Calculated properties

[HSE06] Lu3Pd2Ga9 (space group Immm), r2SCAN structure, axes a < b < c: mean Fermi velocity = 7.34 ×10⁵ m/s
[PBEsol on HSE06 geometries] amorphous SiO₂ with an orthorhombic Hf₀.₅Zr₀.₅O₂(100) overlayer, O vacancy (charge 0; 5.7 Å into the orthorhombic Hf0.5Zr0.5O2 from the interface; nearest its centre are Hf at 2.0 Å, Zr at 2.1 Å and Hf at 2.1 Å) in a stack (remark: atoms' shifts narrowly missed their lab check; one small model of the interface; the alloy is an ordered stand-in): initial-state Hf 4f binding-energy shift caused by the defect (one atom 2.0 Å from the defect's centre) = 0.17 eV, initial-state Zr 3d binding-energy shift caused by the defect (one atom 2.1 Å from the defect's centre) = -0.25 eV, initial-state Hf 4f binding-energy shift caused by the defect (one atom 2.1 Å from the defect's centre) = -0.16 eV, initial-state O 1s binding-energy shift caused by the defect (one atom 2.5 Å from the defect's centre) = 0.14 eV, initial-state O 1s binding-energy shift caused by the defect (one atom 2.7 Å from the defect's centre, the lower in value of 2 sorts there) = 0.06 eV, initial-state O 1s binding-energy shift caused by the defect (one atom 2.7 Å from the defect's centre, the higher in value of 2 sorts there) = 0.14 eV